DFT results

- CaMg2N2 [P-3m1], gap: HSE06, wavelength: 405, thickness: 500: r2SCAN with independent particles and HSE06's gap, where absorption reaches 1 per μm E(α = 1 μm⁻¹) 3.31 eV
- HgZn2S3 [Fdd2], gap: own, wavelength: 589, thickness: 500: r2SCAN with independent particles and r2SCANh's gap, where absorption reaches 1 per μm E(α = 1 μm⁻¹) 2.11 eV
- SrCaSi [Pnma]: an independent-particle absorption spectrum (r2SCAN, shifted to HSE06's gap) E(α = 1 μm⁻¹) 0.85 eV, long-wavelength birefringence in the independent-particle approximation 0.019, polarization-dependent absorption edge shift 0.76 eV, static refractive index in the independent-particle approximation 3.52, independent-particle electronic dielectric constant 12.36, photovoltaic efficiency limit for an absorber thickness of 50 nm 14.3 %
- La2Sn2O7 [P21/c], gap: HSE06, wavelength: 589, thickness: 500: r2SCAN with independent particles and HSE06's gap, where absorption reaches 1 per μm E(α = 1 μm⁻¹) 3.83 eV
- K3Lu(PO4)2 [P-3], gap: HSE06, wavelength: 589, thickness: 500: r2SCAN with independent particles and HSE06's gap, where absorption reaches 1 per μm (remark: 0.98 eV above the gap) E(α = 1 μm⁻¹) 7.91 eV
- spinel MnFe2O4, gap: HSE06, wavelength: 589, thickness: 30: r2SCAN+U with independent particles and HSE06's gap, where absorption reaches 1 per μm (remark: 0.57 eV above the gap) E(α = 1 μm⁻¹) 2.20 eV
- zincblende CdSe, gap: G0W0, wavelength: 589, thickness: 50: r2SCAN with independent particles and G0W0's gap, where absorption reaches 1 per μm E(α = 1 μm⁻¹) 1.75 eV
- chalcostibite CuSbS2: r2SCAN+rVV10 with independent particles and HSE06's gap, where absorption reaches 1 per μm (remark: by direct transitions alone, 0.11 eV above the indirect gap) E(α = 1 μm⁻¹) 1.73 eV